BiMnAsO (P4/nmm) was studied in r2SCAN+rVV10, where its misfit strain for the best simple symmetry-preserving match to Fe(001) equals 1.2 %.